Within HSE06, rhombohedral ordered Ba3Mg0.5Zn0.5S4 (R32, no. 155) is found to have a volume of 29.5 Å³/atom.

orthorhombic MoZr2TiN4 (Cmmm, no. 65) was studied in MACE-MPA-0 (machine-learned potential), where its bulk modulus equals 267 GPa.

tetragonal RuRhAu2 (I-4m2, no. 119) was studied in PBEsol (remark: without LO-TO splitting), where its highest zone-center phonon frequency equals 202 cm-1.

Within PBEsol, trigonal K2RhO2F (P-3m1, no. 164) is found to have a bulk modulus of 96 GPa.